DFT results

Crystal & Space group & System & Method & Work function [eV] \\
\hline
Sr4Zn3Al & Pmm2 & (001) surface, ending in Sr over Al & r²SCAN & 2.08 \\
Ge2TeSe & Pm & (100) surface, top layer half a layer of Ge, then Se & r²SCAN+rVV10 & 5.17 \\
Sr4MgFe3O12 & Im-3m & (211) surface, ending in half a plane of O over O & r²SCAN & 5.46 \\
InZnGd & P6_3/mmc & (0001) surface, top layer Gd, then ZnIn & r²SCAN & 2.88 \\
Y10IrAl3 & P63/mmc & (0001) surface, ending in 3 Y over Y3IrAl3 & r²SCAN & 2.75 \\
Al9Co2Eu & P6/mmm & (11-20) surface, top layer 2 Al, then 2 Al and EuCo2Al3 & r²SCAN & 4.22 \\
AlPrGe & I4_1md & (112) surface, top layer Al, then Pr & r²SCAN & 3.91 \\
ZrSc2N3 & Immm & (011) surface, top layer half a layer of Sc, then N and Sc & r²SCAN & 2.24 \\